| Formula | Symmetry | System | Theory | Bader charge of Au (in the lowest state) [e] | Magnetic moment of Au (in the lowest state) [μB] | Relaxation volume (in the lowest state) [Å³] | Shortest Au-Si distance (in the lowest state) [Å] | Shortest Au-Pd distance (in the lowest state) [Å] |
|---|---|---|---|---|---|---|---|---|
| Pd2Si | P-62m | Au migration by the interstitial mechanism | DFT (r2SCAN) | -0.50 | 0 | 21.1 | 2.51 | 2.63 |